Computed values

With r2SCAN, we obtain for hcp Ru (10-12)[1-210] symmetric tilt grain boundary containing Zn (substituting for Ru 1.3 Å from the boundary plane, one solute atom per 0.69 nm²) (remark: this method missed its lab check) a ΔE_seg (bulk Ru substitutional reference, negative = exothermic segregation) of -0.31 eV.

With r2SCAN+rVV10, we obtain for the reaction MoO2Br2 → MoO2Br* + Br* at a full inhibitor layer of bis(dimethylamino)dimethylsilane (bound by SiMe2(NMe2)2 + H* → SiC4H12N* + C2H7N; 1.8 per nm²), less one molecule per cell, on amorphous Al₂O₃ with 7.2 OH/nm² (1.11 nm² cell) (remark: one patch of a glass that a learned potential made; the slab has a lower form) a Bader charge of the reacting Al atom at the transition state of 2.58 e, a Bader charge of the reacting O atom at the transition state of -1.40 e, a Bader charge of the reacting Mo atom at the transition state of 2.52 e and a Bader charge of the reacting Br atom at the transition state of -0.72 e.

Calculations on the gas-phase abstraction WH2Cp2 + H → WHCp2 + H2 with transition-state theory with Eckart tunneling on PBE0-D3(BJ)//ωB97X-D3(BJ) (remark: not checked against measurements; in ωB97M-V at 300 °C it's limited by collisions, so only an upper bound; overstated, as the saddle lies below the reactants; strong spin-orbit coupling is left out) yield a log10(k∞/cm³ molecule⁻¹ s⁻¹) at 100 °C of -8.7, a log10(k∞/cm³ molecule⁻¹ s⁻¹) at 200 °C of -8.6, a log10(k∞/cm³ molecule⁻¹ s⁻¹) at 300 °C of -8.6 and a log10(k∞/cm³ molecule⁻¹ s⁻¹) at 400 °C of -8.5.

Calculations on nitrogen incorporated in place of oxygen in an amorphous oxide of In, Ga and Zn in the atomic ratio 10:1:1 (at an O site originally bonded to Ga at 1.87 Å, In at 2.19 Å, In at 2.31 Å, Fermi level at the conduction band minimum, against ½N2 and ½O2) with HSE06 (remark: a learned potential made the glass; not checked against measurements, and a related check on crystals missed; a single hole may be bound too weakly; one site in one model) yield a defect formation energy, q = 0 of 4.46 eV.

With PBEsol, we obtain for the band of the symmetric N-H stretch of weakly hydrogen-bonded NH2 bonded to Al (6 modes per cell) on AlN(0001) with 0.75 ML NH₂ and 0.25 ML NH₃ on the top-layer Al atoms (1.0 nm² cell) (remark: the slab has an unscreened polarization field) an intensity-weighted harmonic frequency ΣI_iω_i/ΣI_i of 3357 cm⁻¹.

With PBE0-D3(BJ)//ωB97X-D3(BJ), we obtain for the gas-phase dissociative electron attachment e⁻ + H3PO4 → HOPO2OH⁻ + H (parent molecule: phosphoric acid) (remark: not checked against measurements) a thermochemical threshold at 0 K of 0.63 eV.

Calculations on the gas-phase dissociative electron attachment e⁻ + isoprene → CH3C(CH2)CHCH⁻ + H (parent molecule: 2-methyl-1,3-butadiene) with r2SCAN-D4//ωB97X-D3(BJ) (remark: not checked against measurements) yield a thermochemical threshold at 0 K of 3.60 eV.

Calculations on HfCp(NMe2)3 adsorbed on diamond(100)-(2×1), with one H on each dimer atom (coverage 0.99 per nm², intact) with RPBE-D3//r2SCAN+rVV10 (remark: not checked against measurements) yield an adsorption energy, negative when adsorption is favourable of -0.72 eV.

With rev-vdW-DF2, we obtain for TaF₅ adsorbate on TaSi₂(10-12), Si-terminated (remark: this method missed its lab check) a surface binding energy of the adsorbate, Eb (negative if bound) of -0.72 eV and a formation energy (reference species: Ta(s), HF(g), H₂(g)) of -6.04 eV.

Calculations on the etch step CH3F(g) → CH3 (on 1 O) + F (on 1 Ti) (CH3F breaking its C-F bond) on (110) face of rutile TiO₂ without adsorbates (1.15 nm² cell) with r2SCAN+rVV10 (remark: not checked against measurements; sensitive to the slab's thickness) yield an E(TS) − E(adsorbed state) of 1.78 eV, a ΔETS (relative to the separated reactants) of 1.01 eV and a reverse reaction barrier of 2.85 eV.

Calculations on rutile-structured TiO₂ with Ti-site Si substitution (4 in 8 f.u.) (one quasi-random cell, stress-free, space group Cm, the ideal rutile cell's axes a ≤ b) with LDA (remark: the same calculation in PBEsol on the r2SCAN+rVV10 structure missed its lab check) yield an electronic contribution to the permittivity along a of 5.29, a high-frequency dielectric constant along b of 5.29 and an ε∞ along c of 6.17.

Calculations on the reaction MoF6* → MoF5* + F* on Mo(110) precovered with 10.7 NH per nm² (1.12 nm² cell) with optB88-vdW//rev-vdW-DF2 (remark: the same calculation in rev-vdW-DF2 missed its lab check on clean surfaces' barriers; any barrier to entering the layer is left out; DFT didn't follow the whole path) yield an apparent activation barrier, referenced to the gas-phase reactant of -1.91 eV.